Calculated properties

Q: What does DFT-PBEsol give for the (0 0 1) surface plane of TaSi2 in Fddd (8.7-Å-thick slab)?
A: The surface energy is 2.50 J m-2.